{"compound": "CuSn₂Sb₃", "space_group": "#9", "system": "at 1 GPa", "method": "r2SCAN", "largest Sb–ligand distance in the first coordination shell [Å]": 2.856, "volumetric strain [%]": -1.925}
{"compound": "PdRuF6", "space_group": "P3", "method": "optPBE-vdW", "remark": "doubtful: a missing or small moment may come from starting with too little spin, or none", "N(E) within ~0.4 eV of E_F [states/eV per atom]": 0.655, "spin polarization ratio near the Fermi energy [%]": -22.27, "max. atomic spin moment m_s [μ_B]": 1.230}
{"compound": "SiN₂", "space_group": "#205", "system": "+2.4% biaxial strain in the (001) plane, other dimensions held", "method": "r2SCAN", "strain energy per atom [meV/atom]": 21.39, "average in-plane normal stress (+ tensile, − compressive) [GPa]": 19.00}
{"compound": "Ti₂Ir₂Zn", "space_group": "#127", "method": "r2SCAN", "V/N [Å^3/atom]": 15.8}